Simulation summary

When the (001) surface plane of Ru₆TaTi₅ (#71) (d_slab = 6.5 Å) is calculated with DFT (r2SCAN), the average nearest-neighbor distance ⟨dNN⟩ is 2.619 Å, the film thickness t from the outermost nuclear positions is 4.422 Å and the shortest interatomic contact is 2.567 Å.